First-principles data

* ScInAl2N4 in No. 12: PBEsol G_Hill 145.0 GPa, aggregate Young's modulus Y (VRH) 357.4 GPa, Poisson's ratio (Voigt–Reuss–Hill average) 0.233, longitudinal wave velocity of the polycrystalline aggregate 8.649 km s⁻¹, v_t (polycrystal) 5.105 km s⁻¹